compound, symmetry, system, theory, remark, result
BH3 adsorbed on Mo(321) already carrying 3.0 (CH3)3CN adsorbates per square nanometre, -, cell cross-section 1.67 nm^2, rev-vdW-DF2, this method missed its lab check on clean surfaces; the layer rearranges into a lower form than its reference; the search may have missed a lower arrangement of the layer, binding energy to the surface (negative if bound) -3.12 eV
O vacancy near the interface of HfO2/SiO2 on the Si(001) substrate, -, "a-HfO2 region, 2.8 Å from interface 3 (second interface of SiO2 with HfO2), 4-fold coordinated to Hf", HSE06 hybrid DFT, one site in one model; the defect moves or rebonds away from this site, "integrated spin density in charge state +2 0.00 μ_B; d(Hf–Hf), shortest across the vacancy in the +2 charge state 3.34 angstrom"
wurtzite gallium mononitride, "P63mc, No. 186", "As_N–Mn_Ga center, charge -1, spin 5/2, about C3v symmetry, nucleus: As with 3 Ga at 2.25 Å and 1 Mn at 2.35 Å, part of the defect, 2.35 Å from the atom with the most spin", HSE06 hybrid DFT, the isotropic part lacks core polarization; in a test radical the isotropic part was over 25% off the all-electron value, ⁷⁵As hyperfine principal component A1 (ordered by increasing magnitude) 36.4 MHz; intermediate-magnitude principal value of the ⁷⁵As hyperfine tensor 36.4 MHz; arsenic-75 hyperfine tensor eigenvalue with the largest absolute value 39.3 MHz
surface reaction SiCl4(ad) → SiCl3(ad) + Cl(ad) on the Si termination of tetragonal WSi2(112) in the presence of preadsorbed Si (14.5 atoms per nm²), -, cell cross-section 1.24 nm^2, r²SCAN+rVV10//rev-vdW-DF2, the same calculation in rev-vdW-DF2 missed its lab check on clean surfaces' barriers; the search may have missed a lower arrangement of the layer; the saddle is mainly another motion than the bond's breaking; the clean surface's value is doubtful; it binds differently on the clean surface, "change in transition-state energy from the clean surface, with both energies relative to the gas -0.05 eV"
reaction Rh(CH2CHCHCH2)(Cp)* + H* → Rh(CH2CHCHCH2)* + CpH* on Rh(111) precovered with 12.7 H per nm², -, cell cross-section 1.57 nm^2, harmonic transition-state theory on optB88-vdW//rev-vdW-DF2, "the same calculation in rev-vdW-DF2 missed its lab check on clean surfaces' barriers; an adsorbate's ring lies on the surface, and has nearly left its metal; an adsorbed state may be short-lived; the barrier may be too low, as DFT didn't follow the whole path; may be too fast, as any rise to the separated fragments isn't counted", "200 °C forward rate constant per site at unit coverages, log10(k/s⁻¹) 5.4; 300 °C forward rate constant per site at unit coverages, log10(k/s⁻¹) 6.8; 400 °C forward rate constant per site at unit coverages, log10(k/s⁻¹) 7.8"
a-InGaZnO (In:Ga:Zn = 1:1:4) with one O atom replaced by N, -, "n-type limit (EF at the CBM), references ½N2 and ½O2", DD-PBE0, "a learned potential made the glass; not checked against measurements, and a related check on crystals missed", "formation energy standard deviation among defect sites, charge +1 0.39 eV"
defect complex V_O + 2 F near the heterointerface of a monoclinic HfO2(001) film on amorphous SiO2, -, "interface 1, 2.5 Å deep in the monoclinic HfO2", HSE06 hybrid DFT, one site in one model; not checked against measurements, binding energy (positive if bound) relative to 2 separate atoms of interstitial F 3.4 Å into the monoclinic HfO2 (Fermi level at the VBM of monoclinic HfO2) 7.24 eV; binding energy (positive if bound) relative to 2 separate atoms of interstitial F 3.4 Å into the monoclinic HfO2 (Fermi level at mid-gap of monoclinic HfO2) 5.27 eV; binding energy (positive if bound) relative to 2 separate atoms of interstitial F 3.4 Å into the monoclinic HfO2 (Fermi level at the CBM of monoclinic HfO2) 0.19 eV
dissociation of adsorbed HCOOH into adsorbed COOH and H on Ru(10-15) with 1.8 preadsorbed ethylbenzene molecules per nm², -, "1.69 nm² cell, PhEt: ethylbenzene", harmonic transition-state theory on optB88-vdW//rev-vdW-DF2, the same calculation in rev-vdW-DF2 missed its lab check on clean surfaces' barriers; the saddle is mainly another motion than the bond's breaking, log10 of the backward rate constant in site⁻¹ s⁻¹ at 300 °C and unit coverages 5.5
a-In–Ga–Zn–O with cation ratio In:Ga:Zn = 1:3:6, -, "O atom (bonded to 1 In, 1 Ga and 1 Zn at 1.83 to 2.06 Å), quenched sample no. 5, free of defects", HSE06 on r²SCAN geometries, such values missed their lab check; a learned potential made the glass, C_Q (e²qQ/h) of ¹⁷O 3.54 MHz
boron at the coincidence-lattice interface of copper (111) with the oxygen-terminated (0001) face of α-quartz SiO2, -, "solute coverage 1 atom per 0.66 nm², 4:1 coincidence cell, 0° rotation, SiO2 strained 2.8% and 2.8%", GGA-PBEsol, "the same calculation in r2SCAN missed its lab check; an idealized interface, with no sites tried inside the SiO2; the fracture surfaces are metastable; the conductor would break within itself first; the bare oxygen-rich face may have a lower form", "Rice-Wang embrittlement energy per solute atom, signed negative for embrittlers and positive for cohesion enhancers, solute ending up on the Cu fracture surface 1.98 eV"
"NH2/H-terminated AlN(10-10) (one NH2 on each top-layer Al, one H on each top-layer N)", -, "Cl atom (bonded to Al) of intact adsorbed AlCl3, θ = 1.08 nm⁻²", r²SCAN ΔSCF on r²SCAN+rVV10 geometries, "its lab check passed, but had no case like this", "Cl 2p3/2 binding energy (referenced to the vacuum level of the adsorbate-free surface, calibrated to one measured line) 202.19 eV"
reaction of TaH(CH3)2Cl2 with H2 to form TaH2(CH3)Cl2 and CH4 in the gas phase, -, -, transition-state theory with Eckart tunneling on PBE0-D3(BJ)//ωB97X-D3(BJ), the same calculation in ωB97M-V missed its lab check on rates, log10(k∞/cm³ molecule⁻¹ s⁻¹) at 100 °C -23.6; log10(k∞/cm³ molecule⁻¹ s⁻¹) at 200 °C -21.3; log10(k∞/cm³ molecule⁻¹ s⁻¹) at 300 °C -19.7; log10(k∞/cm³ molecule⁻¹ s⁻¹) at 400 °C -18.6
clean Ge(001)-(2×1) surface, -, "reaction Si2H6(g) → Si2H5* + H* (dissociative adsorption; Si2H5 goes to the P atom and H to the Ge atom) at the two atoms of one dimer (bare Ge and bare P), periodic surface cell, 2.56 nm²", r²SCAN+rVV10, -, "Si–P distance for the bond formed in the reaction, in the product 2.26 angstrom; H–Ge distance for the bond formed in the reaction, in the product 1.54 angstrom"
oxygen vacancy in amorphous Ga–Sn–O (Ga:Sn = 1:1), -, averaged over sites, HSE06 (relaxed in HSE06), "a learned potential made the glass; probably too shallow; leaves out levels buried in the valence band, so may be too shallow; some of its traps are shallow in r2SCAN, and may ionise in a larger cell", "occupied Kohn–Sham defect level relative to the CBM, q = 0 -1.81 eV"
bond cleavage in MoOBr* yielding MoBr* and O* on the Mo/N-terminated (001) facet of β-phase Mo2N, -, -, RPBE//rev-vdW-DF2, this method puts whole depositions too far uphill, "reaction energy relative to isolated adsorbed species, without coadsorbate interactions 1.17 eV"
monoclinic gallium sesquioxide, -, "Ir_Ga, charge +1, spin 1/2, on the Ga site with 6 O at a mean 2.00 Å, about Cs symmetry, nucleus: O with 2 Ga at 1.88 Å and 1 Ir at 1.95 Å, 1.95 Å from the atom with the most spin", HSE06 hybrid DFT, -, Np↑ − Np↓ in the atom's PAW sphere 0.103 electrons
cubic yttrium sesquioxide, "Ia-3, No. 206", "Cu_Y, charge +1, spin 1/2, on the Y site with 6 O at a mean 2.28 Å, about C1 symmetry, nucleus: Y with 6 O at 2.20 to 2.29 Å, 2.27 Å from the atom with the most spin", DD-PBE0 on HSE06 geometries, -, atomic spin population (Voronoi partitioning) -0.011 electrons
a-In–Ga–Zn–O with cation ratio In:Ga:Zn = 1:4:1, -, "O atom (bonded to 3 Ga; 3.96 Å from the defect) at interstitial H (charge -1; as a hydroxyl; nearest metals Ga at 2.2 Å, Ga at 2.7 Å, Ga at 2.7 Å, Ga at 2.8 Å and In at 3.0 Å)", HSE06 on r²SCAN geometries, "such values missed their lab check; a learned potential made the glass; metals trap two of the electrons, and in HSE06 such forms are almost never as stable as charge +1; includes a lasting rearrangement of the glass", C_Q (e²qQ/h) of ¹⁷O 6.39 MHz
cobalt substituted for aluminum at the coincidence interface of RuAl(110) and oxygen-terminated alpha-quartz SiO2(0001), -, "solute occupying the most open Al site, one per 1.26 nm², surface cells matched 10:6, rotated by 0°, SiO2 strained 1.1% and -1%", r2SCAN meta-GGA, "not checked against measurements; an idealized interface, with no sites tried inside the SiO2; the partner has distorted; the host has moments that may be an artifact; the interface was relaxed in a higher electronic state", impurity segregation energy with respect to a substitutional lattice site in bulk RuAl (negative if bound) 0.24 eV
"germanium dangling bond with two Si back-bonds and one Ge back-bond near the SiO2/Si0.25Ge0.75(001) interface, Si0.25Ge0.75 relaxed", -, "0.9 Å into the Si0.25Ge0.75 from interface 1, total charge 0, reaction: Ge• + HF → Ge-F + H", HISS, "one path at one site in one model; the released atom ends up bonded, not free; an end point may not be fully relaxed; the products have a lower arrangement; not checked against measurements", barrier height for the reverse reaction 1.06 eV; energy of reaction (final minus initial state) 0.46 eV
"Si(100)-(2×1) with two F atoms per dimer, one at each end", -, "N atom (in C2H6N; bonded to 2 C, and to Si of the surface) of reacted HfCp(NMe2)3 (split into C9H17FHfN2 (with F from the slab, with no bond to the surface) and C2H6N (on Si)), θ = 0.85 nm⁻²", PBEsol ΔSCF on r²SCAN+rVV10 geometries, "its lab check passed, but had no case like this; other products may be lower", "N 1s binding energy (referenced to the vacuum level of the adsorbate-free surface, calibrated to one measured line) 404.09 eV"
4H-SiC, P63mc, "Mg on Si's site next to interstitial F, on the hexagonal site of Si, net spin 1 μB at charge -2 and 0 μB at charge -3", HISS, one charge is never the lowest (negative U); the pair isn't bound at some charges; this method missed its lab check, triple acceptor level (-2/-3) above Ev 2.48 eV; triple acceptor level (-2/-3) below Ec 1.20 eV
"the aqueous conversion of [Ir(C6H5N3)(OH)(H2O)4]²⁺ (octahedral, singlet, ligand bound by 1 ring N, protonated at ring N) to [Ir(C6H4N3)(H2O)5]²⁺ (octahedral, singlet, ligand bound by 1 ring N)", -, "balanced by liquid water; ligand, in any protonation state: benzotriazole", ωB97M-V/SMD//B3LYP-D4 with 12 explicit outer waters and a learned potential's vibrations, not checked against measurements; unsure by about 10 kJ/mol, "standard Gibbs energy change (ΔG°, 25 °C) 9.0 kJ mol⁻¹"
monoclinic HfO2, P21/c, "C on O's site next to W on Hf's site, charge 0, on the O site with 3 Hf at 2.04 to 2.14 Å", r2SCAN meta-GGA, -, Bader charge of one O atom 3.2 Å from the defect center (lower value of the 2 types at that distance) -1.35 e; Bader charge of one O atom 3.2 Å from the defect center (higher value of the 2 types at that distance) -1.29 e; net atomic charge from Bader analysis for one Hf atom 3.3 Å from the center of the defect 2.65 e; net atomic charge from Bader analysis for one O atom 3.3 Å from the center of the defect -1.32 e; net atomic charge from Bader analysis for one O atom 3.4 Å from the center of the defect -1.35 e; Bader charge of one O atom 3.6 Å from the defect center (lower value of the 2 types at that distance) -1.35 e
gaseous GaFCl2, -, name: dichlorofluorogallium, G0W0@ωB97X-D3(BJ)//ωB97X-D3(BJ), not checked against measurements, "binding energy of the occupied level numbered 8 from the HOMO, degenerate sets counted once 17.2 eV; binding energy of the occupied level numbered 9 from the HOMO, degenerate sets counted once 25.4 eV; binding energy of the occupied level numbered 10 from the HOMO, degenerate sets counted once 25.9 eV; binding energy of the occupied level numbered 11 from the HOMO, degenerate sets counted once 28.7 eV; binding energy of the occupied level numbered 12 from the HOMO, degenerate sets counted once 28.7 eV; binding energy of the occupied level numbered 13 from the HOMO, degenerate sets counted once 36.3 eV"
beta-trisilicon tetranitride, "P63/m, No. 176", "Ti_Si–H_i center, net magnetization 0 μB (q = +1), 1 μB (q = 0), metastable geometry for q = 0", r2SCAN meta-GGA, such energies were too low in their lab check, "vertical photoluminescence energy for electron capture at charge +1 1.83 eV; vertical photoionization energy for electron emission from charge state 0 3.31 eV; vertical PL energy, valence band hole captured by the defect at q = 0 1.68 eV; vertical hole photoionization energy of the defect in charge state +1 3.16 eV"
wurtzite ZnO, P63mc, "Al on Zn's site next to Cu on Zn's site, charge +1, spin 1/2, about Cs symmetry, nucleus: Zn with 4 O at 1.97 to 1.99 Å, 3.18 Å from the atom with the most spin, mean of 2 alike", HSE06 hybrid DFT, the isotropic part lacks core polarization, a_iso(⁶⁷Zn) -1.62 MHz; axial hyperfine parameter b(⁶⁷Zn) (where A∥ = a + 2b) -0.18 MHz
A-type lanthanum sesquioxide, -, "interstitial Ta diffusion, path: the lowest for long-range travel within one plane, charge +2", HSE06 hybrid DFT, a rival form or path lies close; the supercell may bias an open shell's anisotropy; not checked against measurements, "lowest principal component of the activation elastic dipole tensor, transition state minus the orientation average of the ground state (positive if the crystal expands) 8.8 eV; intermediate principal component of the activation elastic dipole, saddle point minus orientation-averaged ground state (positive if it expands the crystal) 11.1 eV; maximum eigenvalue of the elastic dipole difference P_saddle − ⟨Pgs⟩, with ⟨ ⟩ the average over orientations (positive = expansive) 16.7 eV"
a single Sb adatom at an A step (with a square microfacet) of Ir(111), -, -, r²SCAN+rVV10, -, d(Ir)_min at the bottom of the step 2.73 angstrom; atoms-in-molecules (Bader) charge at the step foot 0.57 e; magnitude of the Hirshfeld spin moment at the step's foot 0.00 μ_B
the gas-phase ion-pair formation e⁻ + AlCl(NMe2)2 → Al(NMe2)2⁺ + Cl⁻ + e⁻, -, -, CCSD(T)//ωB97X-D3(BJ), not checked against measurements, 0 K thermochemical threshold energy 7.99 eV
O vacancy complexed with NH near the amorphous Al2O3/monolayer MoS2 interface, -, 1.5 Å into the a-Al2O3 from interface 1, HSE06+D3(BJ), one site in one model; this method missed its lab check, "isotropic N-14 hyperfine coupling constant of the atom with the largest spin density, charge state +1 25.8 MHz"
Pca2₁ Hf0.5Zr0.5O2 with 12.5% Ce on the cation sites, -, "(001)-oriented film at +2% epitaxial strain, biaxial, one Hf14Zr14Ce4O64 special quasirandom structure, uniform switching through the Pbcm phase, oxygen ions passing through the cation planes", r²SCAN+rVV10, this method missed its lab check; real films switch at far lower fields, "forward-switching intrinsic Ec, from the steepest gradient of the energy–polarization path 13.9 MV/cm; backward-switching intrinsic Ec, from the steepest gradient of the energy–polarization path 13.8 MV/cm"